- NaCuAs (P63/mmc), neutral Na vacancy, 24-atom cell: DFT-r2SCAN density of states within about 0.4 eV of the Fermi level 0.618 states/eV per atom
- copper: WC density of states within about 0.4 eV of the Fermi level 0.328 states/eV per atom, Drude plasma energy (mean over directions) 8.874 eV, resistivity times mean free path, ρλ (mean over directions) 6.751 10⁻¹⁶ Ω m²; vs experiment: plasma energy = 9.3 eV (optical constants)
- Ti₆CN₅ (P2/m), P_N (site 3 of 3), 20% P doping: DFT-PBEsol density of states within about 0.4 eV of the Fermi level 0.417 states/eV per atom
- HfNbN₂ (P-6m2), W_Nb, 25% W doping: DFT-PBE density of states within about 0.4 eV of the Fermi level 0.354 states/eV per atom
- Al4C (R-3m): DFT-PBEsol density of states within about 0.4 eV of the Fermi level 0.214 states/eV per atom
- RuPd₂NiGe₂ (P4/nmm): DFT (LDA) density of states within about 0.4 eV of the Fermi level 0.612 states/eV per atom
- tungsten disilicide (Immm), V_W⁰, -0.5% biaxial strain in the (100) plane, 27-atom supercell: DFT-PBEsol density of states within about 0.4 eV of the Fermi level 0.164 states/eV per atom
- L11 NiCu (R-3m), Li substituting for Ni, 25% Li: DFT-r2SCAN (remark: doubtful) density of states within about 0.4 eV of the Fermi level 0.676 states/eV per atom
- GeSi5C2 (Pmm2), neutral Si vacancy (site 5 of 5), 32-atom cell: PBE+D3 density of states within about 0.4 eV of the Fermi level 0.173 states/eV per atom
- VWMoSi₆ (Fmm2): r2SCAN+SOC (remark: doubtful: the average over energy may be far from the value at the Fermi level itself, and can even change the other way) density of states within about 0.4 eV of the Fermi level 0.278 states/eV per atom
- NiAs-type SnCu, Au_Cu, 25% Au doping: DFT-PBEsol density of states within about 0.4 eV of the Fermi level 0.330 states/eV per atom
- C11b molybdenum digermanide, W_Mo, doped at 1 in 9, biaxially strained by +1% in the (001) plane: DFT-PBE density of states within about 0.4 eV of the Fermi level 0.243 states/eV per atom